Simulation summary

HgZn5S5Se (P3m1), Cl substituting for S (site 5 of 5), 1 in 20 by HSE06 (remark: doubtful: it includes the strain energy of another functional's geometry) => substitutional energy 1.64 eV
niobium iron boride Nb₂FeB₂ (No. 127), Ni_Fe defect, on 1 of 6 sublattice sites by MACE-MPA-0 (machine-learned potential) => substitutional energy -0.20 eV
palladium nickel germanide PdNi₂Ge₂ (No. 1), Au_Pd defect (12-fold site), on 1 of 6 sublattice sites by PET-OMat-S (machine-learned potential) => substitutional energy 0.97 eV
Sc-Pd-Ag compound Sc₃Pd₄Ag (No. 166), Co_Pd defect (next to 3 Ag, 6 Pd and 5 Sc), on 1 of 16 sublattice sites by PET-OMat-S (machine-learned potential) => substitutional energy 1.32 eV
Nb-In compound Nb₃In (No. 123), Ga_In defect, on 1 of 8 sublattice sites by SevenNet-0 (machine-learned potential) => substitutional energy -0.52 eV
Pb₅S₂SeTe₂ (No. 5), As_S defect (site 1 of 2), on 1 of 6 sublattice sites by SOGGA11 (remark: doubtful: it includes the strain energy of another functional's geometry) => substitutional energy 1.02 eV
Au-Cu-Sn compound Au₂Cu₂Sn (No. 127), Al_Sn defect, on 1 of 6 sublattice sites by r²SCAN+SOC (remark: doubtful: it includes the strain energy of another functional's geometry) => substitutional energy -0.46 eV
Sr-Sn compound SrSn₂ (No. 164), Pb_Sn defect, on 1 of 18 sublattice sites by vdW-DF3-opt1 (remark: doubtful: it includes the strain energy of another functional's geometry) => substitutional energy 0.28 eV
Mo₂SSe₂Te (No. 8), Sb_Te defect (site 2 of 2), on 1 of 4 sublattice sites by HSE06+D3(BJ) => substitutional energy 1.33 eV
GaAl₂N₂P (No. 1), Ge_Al defect (site 3 of 4), on 1 of 8 sublattice sites by r2SCAN => substitutional energy 3.47 eV
zincblende indium phosphide, B_In defect, on 1 of 16 sublattice sites by LDA (remark: doubtful: it includes the strain energy of another functional's geometry) => substitutional energy 1.08 eV
beta-lutetium pyrosilicate, Cd_Lu defect, on 1 of 6 sublattice sites by vdW-DF-cx (remark: doubtful: it includes the strain energy of another functional's geometry) => substitutional energy 8.46 eV
Ti-Pd compound TiPd₂ (No. 139), Pb_Pd defect, on 1 of 18 sublattice sites by PET-OMat-S (machine-learned potential) => substitutional energy 0.76 eV
ZrCu7Al5 (Cm), Zn substituting for Al (next to 5 Al, 8 Cu and 1 Zr), 1 in 10 by HSE06 => substitutional energy 0.53 eV
pentatantalum trisilicide (No. 69), In_Si defect (10-fold site), on 1 of 12 sublattice sites by optB86b-vdW (remark: doubtful: it includes the strain energy of another functional's geometry) => substitutional energy 1.95 eV
Rb₂SeBr₄ (No. 139), Te_Br defect, on 1 of 16 sublattice sites by r²SCAN+D3(BJ)-ATM => substitutional energy 1.85 eV
magnesium orthovanadate (No. 64), Bi_Mg defect (site 2 of 2), on 1 of 6 sublattice sites by LDA (remark: doubtful: it includes the strain energy of another functional's geometry) => substitutional energy 5.79 eV
Hf₄Se₇Te (No. 156), Sb_Se defect (site 6 of 7), on 1 of 21 sublattice sites by rev-vdW-DF2 (remark: doubtful: it includes the strain energy of another functional's geometry) => substitutional energy 2.62 eV
TlBr₂I (No. 194), Te_I defect, on 1 of 8 sublattice sites by LDA => substitutional energy 1.24 eV
B20 NiSi (P213), Ge substituting for Si, 1 in 16 by r²SCAN+rVV10 => substitutional energy 0.70 eV
yttrium scandium nitride Y₃Sc₅N₈ (No. 8), C_N defect (site 4 of 8), on 1 of 16 sublattice sites by vdW-DF3-opt1 (remark: doubtful: it includes the strain energy of another functional's geometry) => substitutional energy 4.20 eV
pyrite-type magnesium peroxide, Te_Mg defect, on 1 of 16 sublattice sites by PBEsol => substitutional energy 8.13 eV
Y-Pd-Zn compound YPdZn (No. 157), In_Zn defect, on 1 of 9 sublattice sites by PET-OMat-S (machine-learned potential) => substitutional energy -0.14 eV
B20 ruthenium monosilicide, Se_Ru defect, on 1 of 16 sublattice sites by HSE06 (remark: doubtful: it includes the strain energy of another functional's geometry) => substitutional energy 5.00 eV
Cu2InAlSe4 (I-42m), Cd substituting for In, 1 in 4 by vdW-DF-cx (remark: doubtful: it includes the strain energy of another functional's geometry) => substitutional energy 0.24 eV
Au-Ag-Al compound Au₈Ag₃Al₂ (No. 65), Ge_Al defect, on 1 of 4 sublattice sites by PBEsol => substitutional energy 1.29 eV
Sc3P2 (Pnma), Sb substituting for P (7-fold site), 1 in 16 by r2SCAN => substitutional energy 1.78 eV
copper metasilicate (No. 51), P_O defect (2-fold site), on 1 of 18 sublattice sites by r²SCAN+rVV10 (remark: not the ground state) => substitutional energy 5.61 eV
silver indium telluride (No. 122), Br_Te defect, on 1 of 16 sublattice sites by LDA (remark: doubtful: it includes the strain energy of another functional's geometry) => substitutional energy -0.19 eV
fergusonite gadolinium tantalate (No. 15), Nb_Ta defect, on 1 of 4 sublattice sites by r2SCAN (remark: doubtful: it includes the strain energy of another functional's geometry) => substitutional energy 0.44 eV
Sr2ZrTaO6 (P-1), In substituting for Ta, 1 in 4 by TM (remark: doubtful: it includes the strain energy of another functional's geometry) => substitutional energy 1.50 eV
A15 Nb₃Ir, Pb_Nb defect, on 1 of 24 sublattice sites by r2SCAN => substitutional energy 1.80 eV